DFT results

Sr3Ga2As4 [C2/m] by HSE06 (remark: doubtful) => calculated direct band gap 0.458 eV
C₁₀H₆In₂F₄N₄ [#12] by PBEsol+D3(BJ) => calculated electronic band gap 3.3 eV
C2HCl5 [Pnma], +1.6% uniaxial strain along [001] by SCAN0 => calculated electronic band gap 7.2 eV
La2GeBr2 [P-3m1], on the lattice of La2SiBr2 by HSE06+D3(BJ) => calculated electronic band gap 0.6 eV
YScAlIn₃Te₆ [#5], C2 site ordering, fraction of unlike pairs = 47% by PBEsol => volume 30 Å3/atom
Pb₄P₅N₃ [#146] by OFR2 => volume 21 Å3/atom
ordered InO₃Br₀.₅Cl₀.₅ [#160] by mTASK => directionally averaged hole effective mass (harmonic mean) 3.148 m_e
NaBiTi2O6 [P4mm] by AM05 (remark: doubtful: it relaxed to a cell whose proportions differ from the given one's by over 8%) => volume 12 Å3/atom
Mg2Cu [Fm-3m] by EAM (force field) => polycrystalline longitudinal elastic wave velocity v_l 3.763 km/s, transverse wave speed c_T in a polycrystalline solid 0.991 km/s, Debye temperature Θ_D from the average sound velocity 119.3 K
AmBr₂ [#14] by r2SCAN => volume 33 Å3/atom
Ge-III, under biaxial strain of +3% in the (100) plane, other dimensions fixed by LDA => energy at which optical absorption first reaches 10 per micrometre 0.954 eV, power reflection coefficient at 589 nm 64.79 %, RI at 589 nm 5.374, extinction coefficient κ (λ = 589 nm) 4.520, RI at 193 nm 0.757, extinction coefficient κ (λ = 193 nm) 2.435 [experiment: unstrained Ge (diamond, Fd-3m): refractive index 4 (298 K)]
CdHfN2 [I41/amd] by HSE06 => electron effective mass 0.24 m_e
CaMoS₄ [#88] by BLYP => calculated electronic band gap 0.6 eV
Sn₃PtS₂Se₆ [#10] by r2SCANh => calculated direct band gap 1.333 eV
TiMo2TaSi4 [Pmm2] by r2SCAN => unit cell dimension a 3.123 Å, b-axis lattice constant 7.958 Å, unit-cell parameter c 4.785 Å, ρ 7.443 g/cm^3, average distance from each atom to its closest neighbor 2.592 Å, shortest Si–neighbor distance in the first coordination shell 2.564 Å
PoCl₂ [#123], starting symmetry: Pmmm by HSE06 => calculated electronic band gap 0.0 eV